Within r2SCAN+rVV10, a gain peak (mostly the Si-H stretch of SiH bonded to three Si) in the infrared difference spectrum (after less before, reacting groups only, field normal to the surface, 20 cm-1 line width) of the step N-H* + HfCl4 → N-HfCl3* + HCl on Si(100)-(2×1), with one NH2 and one H on each dimer, and every NH2 on the same side of the row (1.2 nm² cell) (remark: the product may have lower forms) is found to have a harmonic frequency of 2172 1/cm.